DFT results

orthorhombic AgIO₃ (No. 19) / DD-r²SCANH with spin-orbit coupling / offset of the lowest direct gap above the band gap computed with DD-r²SCANH 0.03 eV
calcite-type LuBO₃ / DD-r²SCANH with spin-orbit coupling / offset of the lowest direct gap above the band gap computed with DD-r²SCANH 0.33 eV
NbI2Cl2 (Immm) / DD-r²SCANH with spin-orbit coupling / offset of the lowest direct gap above the band gap computed with DD-r²SCANH 0.00 eV
alpha-ZrNCl (Pmmn) / DD-r²SCANH with spin-orbit coupling / offset of the lowest direct gap above the band gap computed with DD-r²SCANH 0.00 eV
hexagonal AlRbC₄ (No. 180) / DD-r²SCANH with spin-orbit coupling / offset of the lowest direct gap above the band gap computed with DD-r²SCANH 0.13 eV
orthorhombic NaKC₂ (No. 62) / DD-r²SCANH / offset of the lowest direct gap above the band gap computed with DD-r²SCANH 0.05 eV
AgBS2 (I-42d) / DD-r²SCANH with spin-orbit coupling / offset of the lowest direct gap above the band gap computed with DD-r²SCANH 0.15 eV
tetragonal Rb₅LuO₈ (No. 82) / DD-r²SCANH with spin-orbit coupling / offset of the lowest direct gap above the band gap computed with DD-r²SCANH 0.11 eV
monoclinic CaSr₂Br₆ (No. 14) / DD-r²SCANH with spin-orbit coupling / offset of the lowest direct gap above the band gap computed with DD-r²SCANH 0.00 eV
monoclinic BeB₂F₈ (No. 9) / DD-r²SCANH / offset of the lowest direct gap above the band gap computed with DD-r²SCANH 0.03 eV
triclinic NaH₃S₂O₈ (No. 1) / DD-r²SCANH / offset of the lowest direct gap above the band gap computed with DD-r²SCANH 0.04 eV
tetragonal Be₂ZnMgSe₄ (No. 82) / DD-r²SCANH with spin-orbit coupling / offset of the lowest direct gap above the band gap computed with DD-r²SCANH 0.00 eV
Ca2MgSi2O7 (P21/c) / DD-r²SCANH / offset of the lowest direct gap above the band gap computed with DD-r²SCANH 0.00 eV
orthorhombic CaSrSi (No. 62) / DD-r²SCANH with spin-orbit coupling / offset of the lowest direct gap above the band gap computed with DD-r²SCANH 0.02 eV
monoclinic Na₂H₂S₃O₁₀F₂ (No. 5) / DD-r²SCANH / offset of the lowest direct gap above the band gap computed with DD-r²SCANH 0.00 eV
elpasolite LaNaCs₂F₆ (No. 225) / DD-r²SCANH with spin-orbit coupling / offset of the lowest direct gap above the band gap computed with DD-r²SCANH 0.23 eV
tetragonal NaCsF₂ (No. 129) / DD-r²SCANH with spin-orbit coupling / offset of the lowest direct gap above the band gap computed with DD-r²SCANH 0.17 eV
rhombohedral ThRaBr₆ (No. 148) / DD-r²SCANH with spin-orbit coupling / offset of the lowest direct gap above the band gap computed with DD-r²SCANH 0.14 eV
trigonal YLu₂O₃F₃ (No. 164) / DD-r²SCANH with spin-orbit coupling / offset of the lowest direct gap above the band gap computed with DD-r²SCANH 0.00 eV
beta-Na2S2 (P63/mmc) / DD-r²SCANH / offset of the lowest direct gap above the band gap computed with DD-r²SCANH 0.00 eV
orthorhombic Hf₂Y₂O₇ (No. 38) / DD-r²SCANH with spin-orbit coupling / offset of the lowest direct gap above the band gap computed with DD-r²SCANH 0.02 eV
orthorhombic KB₂H₇ (No. 44) / DD-r²SCANH / offset of the lowest direct gap above the band gap computed with DD-r²SCANH 0.31 eV
PbThF6 (P-6) / DD-r²SCANH with spin-orbit coupling / offset of the lowest direct gap above the band gap computed with DD-r²SCANH 0.38 eV
trigonal Ta₂CaBa₃O₉ (No. 164) / DD-r²SCANH with spin-orbit coupling / offset of the lowest direct gap above the band gap computed with DD-r²SCANH 0.15 eV